DFT results

Within LAK, tetragonal LaC2 [I4/mmm] (r²SCAN geometry) is found to have an average Fermi velocity of 8.55 ×10⁵ m/s.